DFT results

amorphous In-Ga-Zn oxide (In:Ga:Zn = 1:3:2), In atom (bonded to 6 O; 2.37 Å from the defect) at an O vacancy holding one H (charge +1; as H on metal; the missing O was bonded to 1 In and 3 Ga; nearest metals Ga at 1.6 Å, Ga at 2.3 Å, In at 2.4 Å, Ga at 2.5 Å and Ga at 3.1 Å) / LAK on r²SCAN geometries (remark: such values missed their lab check, which had only other elements; a learned potential made the glass; the sign means little, as η is near 1) / quadrupole coupling C_Q of ¹¹⁵In: -154 MHz